DFT results

crystal	space group	case	method	remark	result
Na2TiF6	P321	-	r²SCAN	-	one-dimensional rms displacement of Na atoms at 0 K 0.068 Å; one-dimensional rms displacement of Ti atoms at 0 K 0.047 Å; one-dimensional rms displacement of F atoms at 0 K 0.072 Å
CuHgInTe3	Cm	-	r2SCAN+rVV10	-	√⟨u_a²⟩ of Cu at 298 K 0.147 Å; square root of the b-axis mean-square displacement of Cu at 298 K 0.138 Å; root-mean-square displacement of copper along the c axis at 298 K 0.151 Å; √⟨u_a²⟩ of Hg at 298 K 0.157 Å; square root of the b-axis mean-square displacement of Hg at 298 K 0.182 Å; root-mean-square displacement of mercury along the c axis at 298 K 0.172 Å
La2FeGa2Ge4	I4/mmm	-	r2SCAN+SOC	-	m_orb(Fe) for M ∥ [110] 0.083 μ_B; m_orb(Fe) for M ∥ [1 −1 0] 0.078 μ_B
barium tungstate-II	-	barium self-interstitial, at the allowed chemical potentials that minimize its formation energy	r2SCAN with HSE06 band edges	further charges may be stable	defect formation energy at mid-gap 1.70 eV
rhombohedral perovskite lanthanum aluminate	-	aluminum–oxygen divacancy	HSE06	a level of v_Al–v_O may be missing; shallow levels aren't counted	lowest charge at which the defect is stable -3 e
CuPt-ordered GaAlAs2	-	aluminum self-interstitial, at the allowed chemical potentials that minimize its formation energy	r2SCAN with HSE06 band edges	-	formation energy E_f of the defect with charge +2 for a Fermi level at the top of the valence band 1.77 eV; formation energy E_f of the defect with charge +1 for a Fermi level at the top of the valence band 1.68 eV; formation energy E_f of the defect with charge 0 for a Fermi level at the top of the valence band 3.38 eV; formation energy E_f of the defect with charge -1 for a Fermi level at the top of the valence band 5.33 eV
Sr3Ir4Ga4	I-43m	193Ir Mössbauer spectrum	r²SCAN	-	iridium quadrupole splitting Δ -2.48 mm/s; EFG V_zz (Ir) -16.1 ×10²¹ V/m²; EFG asymmetry (Ir) 0.00
α-TiNBr	Pmmn	interstitial Br	HSE06	-	(-1/+1) defect level above the top of the valence band 1.16 eV; (-1/+1) defect level below the bottom of the conduction band 0.44 eV
MgAuZnGa	R3m	-	r²SCAN	-	EFG V_zz (Au) 20.1 ×10²¹ V/m²; EFG asymmetry (Au) 0.00
Cu2Au2Ge	C2/m	-	r²SCAN	-	EFG V_zz (Au) -11.6 ×10²¹ V/m²; EFG asymmetry (Au) 0.53
CrMnFeGa	I-4m2	-	r2SCAN+SOC	-	m_orb(Ga) for M ∥ a -0.002 μ_B
TiMn3Ga2C2	P3m1	-	r2SCAN+SOC	-	anisotropy constant K 0.0099 MJ/m³; magnetic anisotropy energy (MAE) 0.0019 meV per magnetic atom
olivine magnesium orthogermanate	-	germanium vacancy	HSE06	further charges may be stable	(0/+1) defect level above the top of the valence band 2.16 eV; (0/+1) defect level below the bottom of the conduction band 3.31 eV; (-2/0) defect level above the top of the valence band 3.23 eV; (-2/0) defect level below the bottom of the conduction band 2.24 eV
Ge/GaP0.625Sb0.375 on Ge(110)	-	-	HSE06+SOC	-	calculated bandgap of GaP0.625Sb0.375 1.361 eV
LaCeCd2As2O2	P4mm	-	r²SCAN	-	Ce 4f orbital occupancy per atom 1.2; VBM-referenced center of mass of the occupied Ce 4f partial DOS -0.47 eV; Cd 4d orbital occupancy per atom 10; VBM-referenced center of mass of the occupied Cd 4d partial DOS -9.79 eV; As 4s orbital occupancy per atom 1.7; VBM-referenced center of mass of the occupied As 4s partial DOS -11.24 eV
Ca4Nb2O9	P21/c	fluorine substituting for oxygen, at (0.17, 0.17, 0.55) on a 4e lattice site	r2SCAN with HSE06 band edges	further charges may be stable	(0/+1) defect level below the bottom of the conduction band 0.56 eV
Ca2Mn2N3	C2/m	-	r2SCAN+SOC	-	Mn orbital moment for magnetization along [0.42 0 1] -0.010 μ_B; m_orb(Mn) for M ∥ b 0.000 μ_B
Ba2ZnN2	I4/mmm	lanthanum substituting for barium, at the allowed chemical potentials that minimize its formation energy	r2SCAN with HSE06 band edges	further charges may be stable	defect formation energy at mid-gap -0.20 eV
Cu2CdGeSe2S2	C2	fluorine substituting for sulfur	HSE06	-	(-1/+1) defect level above the top of the valence band 0.91 eV; (-1/+1) defect level below the bottom of the conduction band 0.29 eV
Hf3ZrO8	P-1	N on O's site, site 2i at 0.05 0.48 0.62, in the growth that favours it most	r2SCAN with HSE06 band edges	-	defect formation energy at mid-gap 1.24 eV
WCrIr6	P-6m2	-	r2SCAN+SOC	-	anisotropy constant K -4.34 MJ/m³; magnetic anisotropy energy (MAE) -3.1 meV per magnetic atom
Cs2CdMnCl6	Fm-3m	-	r2SCAN+SOC	-	orbital moment per Mn atom (M ∥ c) 0.004 μ_B; m_orb(Mn) for M ∥ a 0.004 μ_B
Fe4Rh5In	P4/mmm	-	r2SCAN+SOC	-	anisotropy constant K -0.75 MJ/m³; magnetic anisotropy energy (MAE) -0.17 meV per magnetic atom
Sc4IrCu2Ga	R-3m	193Ir Mössbauer effect	r²SCAN	-	iridium quadrupole splitting Δ -0.14 mm/s